the pre-reaction complex of the gas-phase ligand exchange WO2Cl2 + Al(CH3)3 → WO2(CH3)Cl + Al(CH3)2Cl (multiplicity: singlet) was studied in PBE0-D3(BJ)//ωB97X-D3(BJ) (remark: not checked against measurements), where its 298 K enthalpy referenced to the isolated reactants equals -63.7 kJ mol⁻¹.

the pre-reaction complex of the gas-phase ligand exchange IrCl3 + BH3 → IrHCl2 + BH2Cl (triplet multiplicity) was studied in ωB97M-V//ωB97X-D3(BJ) (remark: not checked against measurements; strong spin-orbit coupling is left out), where its 298 K enthalpy referenced to the isolated reactants equals -112.1 kJ mol⁻¹.

the reactant complex of the gas-phase reaction Hf(CH3O)3Cp + HOSiH2OSiH2OH → Hf(OSiH2OSiH2OH)(CH3O)2Cp + CH3OH (singlet; path: direct proton transfer from the second OH; second reactant: a molecular model of a pair of neighbouring silanols; surface modeled: silica) was studied in ωB97M-V//ωB97X-D3(BJ) (remark: not checked against measurements), where its 298 K enthalpy referenced to the isolated reactants equals -71.8 kJ mol⁻¹.

the pre-reaction complex of the gas-phase ligand exchange MoO2F2 + Zn(C2H5)2 → MoO2(C2H5)F + Zn(C2H5)F (multiplicity: singlet) was studied in ωB97M-V//ωB97X-D3(BJ) (remark: not checked against measurements), where its 298 K enthalpy referenced to the isolated reactants equals -16.8 kJ mol⁻¹.

Within PBE0-D3(BJ)//ωB97X-D3(BJ), an intermediate of the gas-phase reaction RuCp2 + SiF(OSiH3)3 → RuCpF + Si(OSiH3)3(cyclo[CHCHCHCHCH]) (singlet, with both the old and the new bonds; second reactant: a molecular model of a fluoride; surface modeled: silica) (remark: not checked against measurements) is found to have a 298 K enthalpy referenced to the isolated reactants of 224.8 kJ mol⁻¹.

the reactant complex of the gas-phase reaction MoCp2 + HOSiH2OSiH2OH → MoH(OSiH2OSiH2OH)Cp2 (triplet; second reactant: a molecular model of a pair of neighbouring silanols; surface modeled: silica) was studied in r2SCAN-D4//ωB97X-D3(BJ) (remark: not checked against measurements), where its 298 K enthalpy referenced to the isolated reactants equals -49.4 kJ mol⁻¹.

an intermediate of the gas-phase ligand exchange MoCl4 + BH3 → MoHCl3 + BH2Cl (triplet, with both the old and the new bonds) was studied in PW6B95-D3(BJ)//ωB97X-D3(BJ) (remark: not checked against measurements), where its 298 K enthalpy referenced to the isolated reactants equals -77.5 kJ mol⁻¹.

the pre-reaction complex of the gas-phase ligand exchange NbCl5 + SiH(CH3)3 → NbHCl4 + SiCl(CH3)3 (multiplicity: singlet) was studied in PBE0-D3(BJ)//ωB97X-D3(BJ) (remark: not checked against measurements), where its 298 K enthalpy referenced to the isolated reactants equals -46.4 kJ mol⁻¹.

Within PW6B95-D3(BJ)//ωB97X-D3(BJ), the encounter complex in the gas-phase protolytic reaction of MoF6 with N2H4 yielding Mo(NH2NH)F5 and HF (multiplicity: singlet) (remark: not checked against measurements) is found to have a 298 K enthalpy referenced to the isolated reactants of -83.7 kJ mol⁻¹.

Within PBE0-D3(BJ)//ωB97X-D3(BJ), the reactant complex of the gas-phase oxidative addition Ir(acac)(CO) + SiH2Cl2 → Ir(SiH2Cl)(acac)Cl(CO) (singlet; acac: acetylacetonate) (remark: not checked against measurements) is found to have a 298 K enthalpy referenced to the isolated reactants of -107.5 kJ mol⁻¹.

the product complex of the vapor-phase ligand redistribution NbF5 + SiH2Cl2 → NbClF4 + SiH2ClF (multiplicity: singlet) was studied in PW6B95-D3(BJ)//ωB97X-D3(BJ) (remark: not checked against measurements), where its 298 K enthalpy referenced to the isolated reactants equals -44.9 kJ mol⁻¹.

Within PW6B95-D3(BJ)//ωB97X-D3(BJ), the reactant complex of the gas-phase reaction Hf(CH3O)(MeCp)2(CH3) + Si(OH)(NH2)3 → Hf(OSi(NH2)3)(CH3O)(MeCp)(CH3) + MeCpH (singlet; second reactant: a molecular model of a silanol on nitride; surface modeled: silicon nitride; MeCpH: 1-methylcyclopentadiene) (remark: not checked against measurements) is found to have a 298 K enthalpy referenced to the isolated reactants of -34.6 kJ mol⁻¹.